formula; case; functional; remark; calculated change in the band gap on doping (between the host-like band edges) [eV]
AlP:Te (F-43m, N_Te = 7.6×10²⁰ cm⁻³, 3.12% of P sites); neutral dopants in a periodic supercell, undoped r2SCAN lattice parameters, without SOC; TASK on r2SCAN geometries; the same calculation in HSE06 missed its lab check; -0.053
Sb-substituted GaN (P63mc, N-site dopant fraction 1.39%, dopant density 6.1×10²⁰ cm⁻³); neutral dopants in a periodic supercell, undoped r2SCAN lattice parameters, without SOC; TASK on r2SCAN geometries; "the same calculation in HSE06 missed its lab check; other states lie between the host-like edges"; 0.127